Simulation summary

- NO adsorbed on Si0.5Ge0.5(100)-(2×1), with one Cl on each dimer atom, coverage 0.82 per nm², reacted: its N on 1 Ge and 1 Si, its O on 1 Si, inserted into a surface bond, and in the surface 2 Ge-Si bonds opened: RPBE-D3//r²SCAN+rVV10 (remark: not checked against measurements; one random arrangement of the alloy; other products may be lower) reactive adsorption energy from the gas (negative if exothermic) -0.44 eV
- rutile (titanium(IV) oxide), Mn dopant on a Ti site (Mn(Ti)), total magnetization (μB): 4 for q = -1, 5 for q = -2: DD-r²SCAN (remark: depends on the cell's size; from an extrapolated curve; such barriers missed their lab check, and real ones can be far lower) classical electron capture barrier at charge -1 from the configuration coordinate diagram 0.00 eV, E_b (Marcus), electron capture, q = -1 0.00 eV
- sapphire (aluminum(III) oxide), defect pair of a C dopant on an Al site and a F dopant on an O site (C(Al)–F(O)), charge +1, spin 1/2, about C1 symmetry, nucleus: O with 1 C at 1.39 Å and 3 Al at 1.97 to 2.16 Å, 1.39 Å from the atom with the most spin: HSE06 hybrid DFT smallest-magnitude principal value of the ¹⁷O hyperfine tensor 0.06 MHz, ¹⁷O HFC principal value A_ii (second largest in magnitude) -2.81 MHz, largest-magnitude principal value of the ¹⁷O hyperfine tensor -43.4 MHz, core-polarization contribution to the ¹⁷O isotropic hyperfine coupling constant 8.44 MHz
- tetragonal rutile tin(IV) oxide, Cd dopant on a Sn site (Cd(Sn)), charge +1, spin 3/2, about C1 symmetry, nucleus: Sn with 6 O at 2.05 to 2.07 Å, 3.77 Å from the atom with the most spin, mean of 2 alike: PBEsol on HSE06 geometries (remark: another electronic state than HSE06's; the isotropic part lacks core polarization) isotropic component of the tin-119 hyperfine tensor 28.6 MHz, anisotropic ¹¹⁹Sn hyperfine coupling constant b (A∥ = a + 2b) -1.21 MHz
- RhAl (rhodium aluminide) (space group Pm-3m, #221), vacancy-mediated In diffusion, replacing aluminum, with an aluminum-site vacancy as its partner: r2SCAN meta-GGA (remark: not checked against measurements) E_b(solute–vacancy), with E_b > 0 for attraction 0.19 eV
- a shorted capacitor of tetragonal (P4mm) PbZr0.5Ti0.5O3 (001) between Ir(001) electrodes, 16 cation planes thick, ending in (Zr,Ti)O2 below and PbO above, ordered alloy, fcc Ir strained to fit the film, abrupt single-domain model, polarized away from the top interface: r²SCAN+rVV10 (remark: not checked against measurements) strain normal to the interface at the film's mid-thickness, taking bulk with the same in-plane lattice as zero -0.9 %, average out-of-plane polar cation–anion displacement in the bulk 0.42 Å
- isolated slab with 6 metal-atom layers built from bulk P42/nmc ZrO2 in the (101) orientation, indexed on a 3.6 × 3.6 × 5.2 Å cell, with 2 H2O taken up on each face, doped with 2 Al for Zr and 1 O vacancy per 45 Å² cell, dopants in the outermost cation layer: PBEsol on r²SCAN+rVV10 geometries (remark: not checked against measurements; includes a lasting rearrangement of the host) Al incorporation energy with corundum as the source and monoclinic ZrO2 as the sink 0.158 eV per Al
- amorphous 3:2:1 indium-gallium-zinc oxide, H atom (of a hydroxyl; nearest O at 0.973 and 2.18 Å; its O has Ga at 1.96 Å (which has 4 O), In at 2.17 Å (6 O)) at interstitial H (charge -1; as a hydroxyl; nearest metals Ga at 2.5 Å, In at 2.6 Å, Zn at 2.6 Å, Zn at 3.0 Å and In at 3.1 Å): r2SCAN meta-GGA (remark: such values missed their lab check, which had only other elements; a learned potential made the glass; it may ionize in a larger cell; metals trap two of the electrons, and in HSE06 such forms are almost never as stable as charge +1; includes a lasting rearrangement of the glass) electric quadrupole coupling constant C_Q of the ²H nucleus 0.279 MHz, EFG asymmetry parameter η 0.05
- reaction Ir(hfac)(CO)2* + O* → Ir(CO)2* + CF3C(O)2CHC(CF3)O* on Ir(100), hfac: hexafluoroacetylacetonate: harmonic transition-state theory on rev-vdW-DF2 (remark: this method missed its lab check on barriers; only an estimate, as no saddle converged) lg(k_f/s⁻¹) at 200 °C, site-normalised, unit coverages -3.8, lg(k_f/s⁻¹) at 300 °C, site-normalised, unit coverages -0.9, lg(k_f/s⁻¹) at 400 °C, site-normalised, unit coverages 1.2, log10 of the reverse reaction rate per site in s⁻¹ at unit coverages and 300 °C -1.5
- amorphous indium zinc oxide with an atomic In:Zn ratio of 1:5, O atom (bonded to 4 Zn; 3.31 Å from the defect) at an O vacancy (charge 0; the missing O was bonded to 1 In and 3 Zn; nearest metals Zn at 1.5 Å, Zn at 2.0 Å, Zn at 2.4 Å, In at 2.5 Å and Zn at 3.1 Å): r2SCAN meta-GGA (remark: not checked against measurements; a learned potential made the glass; with the core hole its sign may differ) initial-state oxygen 1s core-electron binding energy minus its mean value in the film without defects -0.31 eV, change in the atom's initial-state O 1s binding energy on introducing the defect 0.08 eV
- a free-standing (-111) film of 6 cation layers cut from monoclinic (P21/c) HfO2, 2×1 cell, bare, doped with 2 La for Hf and 1 O vacancy per 87 Å² cell, dopants in the second cation layer: one-shot HSE06 on r²SCAN+rVV10 orbitals and geometries (remark: the same calculation in r2SCAN+rVV10 missed its lab check) energy change on moving La from the middle of the film to the given site (negative if favorable) -0.175 eV per La
- protolysis transition state (HfCl4 + CH3CH(CH3)OH → Hf(CH3CH(CH3)O)Cl3 + HCl, gas phase), along the singlet reaction coordinate: ωB97X-D3(BJ) length of the Hf-Cl bond being cleaved 2.77 Å, MBO of the breaking Hf–Cl bond 0.39, length of the H-O bond being cleaved 1.44 Å, MBO of the breaking H–O bond 0.18, forming Hf–O bond length 1.99 Å, MBO of the forming Hf–O bond 0.87
- (-111) facet of monoclinic HfO2 hydroxylated to 2.3 terminal and 2.3 bridging OH sites per nm², band of the wag of H bonded to Hf and Si (mixed with the bend of SiH bonded to Hf and two O; bend of OH bonded to two Hf; the higher in wavenumber of 2 such; one mode per cell) at the reacting site after the step O-H* + SiH3(NSi2H6) → O-SiH3* + disilazane, lateral cell size 1.3 nm²: r²SCAN+rVV10 (remark: such values missed their lab check in r2SCAN+rVV10; the product may have lower forms) wave number (harmonic) 919 cm⁻¹, harmonic frequency with H replaced by D 675 cm⁻¹
- cubic diamond (carbon), Be–vacancy pair (Be(C)–V(C)), total magnetization (μB): 1 for q = +1, 0 for q = 0: HSE06 hybrid DFT (remark: such barriers missed their lab check, and real ones can be far lower) classical thermal barrier for hole capture from the 1D configuration-coordinate model, starting charge state 0 0.02 eV, hole capture barrier from Marcus theory (initial charge state 0) 0.02 eV
- amorphous indium zinc oxide with an atomic In:Zn ratio of 5:1, In atom (bonded to 5 O at 2.03 to 2.36 Å), undefected host, quenched structure no. 5: LAK on r²SCAN geometries (remark: such values missed their lab check, which had only other elements; a learned potential made the glass) QCC C_Q for In-115 -220 MHz
- amorphous 1:4:1 indium-gallium-zinc oxide, O atom (bonded to 3 In; 2.38 Å from the defect) at interstitial H (charge -1; as a hydroxyl; nearest metals Ga at 2.4 Å, In at 2.7 Å, Ga at 3.0 Å, Ga at 3.3 Å and Ga at 3.4 Å): r2SCAN meta-GGA (remark: such values missed their lab check; a learned potential made the glass; metals trap two of the electrons, and in HSE06 such forms are almost never as stable as charge +1; includes a lasting rearrangement of the glass) ¹⁷O quadrupolar coupling constant C_Q 4.92 MHz, EFG asymmetry parameter η 0.32
- α-cristobalite SiO2(101) with 4.9 F per nm², then modified (O replaced by 2 F: 0.6 per nm²), recoil ejection of Si from the surface, kick along the outward normal to the Si atom and not to its ligands, which has 2 Si-O and 2 Si-F bonds to the surface or its ligands and lies 1.00 Å below the highest atom, 1.63 nm² cell at 0 K, one trajectory after a recoil of 20.26 eV: r²SCAN molecular dynamics angle between the SiF2 velocity and the surface normal at the moment of escape 16 degrees, in-plane centre-of-mass kinetic energy of the SiF2 group as it comes free 0.16 eV, rovibrational kinetic energy of SiF2 as it clears the surface 3.46 eV, slab kinetic energy at the moment of SiF2 escape 1.21 eV, largest slab-atom displacement at the moment the ejected SiF2 comes clear 0.46 Å
- rhombohedral yttrium oxide fluoride, Be dopant on an Y site (Be(Y)): DD-RSH-CAM shortest Be–O separation, defect charge -1 1.58 Å, Be dopant offset from the lattice site at q = -1 1.10 Å
- bilayer of PtSSe (S-Pt-Se from the bottom) in AbC BaC stacking, bottom-up stacking notation, uppercase anions: optB86b-vdW (remark: not checked against measurements) potential step (top vacuum minus bottom vacuum) 1079.2 mV, interlayer shear mode frequency in the rigid-layer approximation 20.0 cm⁻¹, rigid-layer breathing mode frequency 29.2 cm⁻¹
- surface reaction HI(ads) → H(ads) + I(ads) on Si/Ti-terminated Ti5Si3(0001): optB88-vdW//rev-vdW-DF2 (remark: not checked against measurements; the program warned about an electronic state) reaction energy for separately adsorbed reactants and products -3.45 eV
- interstitial H near the interface of Al2O3 on Si(001), 0.8 Å into the amorphous Al2O3 from interface 2, the lower (001) face of Si against Al2O3, bonded to 1 O at charge +1, bonded to 1 Si at charge -1: HSE06 hybrid DFT (remark: one site in one model; the defect moves or rebonds away from this site; this method missed its lab check) isotropic part of the 29Si hyperfine tensor at the atom with the largest spin, charge state 0 -398.5 MHz
- elementary step Si2H6* → SiH3SiH2* + H* on the Co/Si-terminated CoSi(100) surface precovered by 3.2 Me-amd nm⁻², 1.56 nm² cell, Me-amd: N,N'-dimethylacetamidinate: RPBE//rev-vdW-DF2 (remark: the layer has a lower arrangement that the search missed; the clean surface's cell may differ in width) change in transition-state energy from the clean surface, with both energies relative to the gas 2.26 eV
- clean Rh(100) surface after uptake of 0.9 N atoms/nm², reaction NH3(g) → N(surface) + 3/2 H2(g), lateral cell area of 1.15 nm²: rev-vdW-DF2//r²SCAN+rVV10 (remark: r2SCAN+rVV10 missed its lab check) ΔE_r averaged over coverage from 0 to this value 0.25 eV
- β-Si3N4(0001) terminated with 6.0 NH2 and 6.0 NH groups per nm², reaction N-H* + In(acac)3 → N-In(acac)2* + Hacac (first ligand exchange), periodic cell with a 1.50 nm² cross section: rev-vdW-DF2//r²SCAN+rVV10 (remark: not checked against measurements) ΔE_ads of the pre-reaction complex (negative when bound) -1.15 eV, energy of the separated products relative to the separated reactants 0.43 eV, reaction energy at the best site found, after byproduct desorption and relative to the separated reactants 0.13 eV, E(adsorbed products before desorption) − E(separated reactants) -0.09 eV, E_des of the gas-phase product 0.52 eV